r²SCAN run on M-DyTaO₄ finished: closest Ta–O contact distance = 1.86 Å, closest Dy–O contact distance = 2.29 Å
r2SCAN+U run on AgFeF₄ in Cmcm, no. 63 finished: closest Fe–F contact distance = 1.90 Å, closest Ag–F contact distance = 2.49 Å
r²SCAN run on Zr₃N₂ in Immm, no. 71 finished: closest Zr–N contact distance = 2.25 Å
r²SCAN run on alpha-Mg₂GeO₄ finished: closest Ge–O contact distance = 1.73 Å, closest Mg–O contact distance = 2.05 Å
r2SCAN+U run on MnScO₃ in P2₁/c, no. 14 finished: closest Mn–O contact distance = 1.89 Å, closest Sc–O contact distance = 2.05 Å
r2SCAN+U run on Sr₃CrSn₂O₉ in C2/m, no. 12 finished: closest Cr–O contact distance = 1.89 Å, closest Sn–O contact distance = 2.02 Å, closest Sr–O contact distance = 2.63 Å
r2SCAN+rVV10 run on KCeSe4 in P4/nbm finished: first-neighbor distance r(Se–Se) = 2.40 Å, closest Ce–Se contact distance = 3.07 Å, closest K–Se contact distance = 3.41 Å
r²SCAN run on AlSiP in P3m1, no. 156 finished: closest Si–P contact distance = 2.29 Å, closest Al–P contact distance = 2.35 Å, first-neighbor distance r(Si–Si) = 2.36 Å
r²SCAN run on SnNb₃(PO₄)₆ in R3, no. 146 finished: closest P–O contact distance = 1.51 Å, closest Nb–O contact distance = 1.95 Å, closest Sn–O contact distance = 2.02 Å
r²SCAN run on CeRuAsO in P4/nmm, no. 129 finished: closest Ce–O contact distance = 2.36 Å, closest Ru–As contact distance = 2.41 Å
r2SCAN+rVV10 run on h-BN in P63/mmc finished: closest B–N contact distance = 1.44 Å
r2SCAN+rVV10 run on Ho6MnTe2 in P-62m finished: closest Ho–Mn contact distance = 2.84 Å, closest Ho–Te contact distance = 3.17 Å
r²SCAN run on Al2(SeO3)3 in P63/m finished: closest Se–O contact distance = 1.67 Å, closest Al–O contact distance = 1.83 Å
r2SCAN+rVV10 run on RbDy₂CuSe₄ in Cmcm, no. 63 finished: closest Cu–Se contact distance = 2.43 Å, closest Dy–Se contact distance = 2.81 Å, closest Rb–Se contact distance = 3.26 Å
r²SCAN run on ThCr2Si2-type BaPd₂As₂ in I4/mmm, no. 139 finished: closest Pd–As contact distance = 2.58 Å, closest Ba–Pd contact distance = 3.46 Å
r2SCAN+U run on Ba₃Cr₂O₈ in C2, no. 5 finished: closest Cr–O contact distance = 1.68 Å, closest Ba–O contact distance = 2.63 Å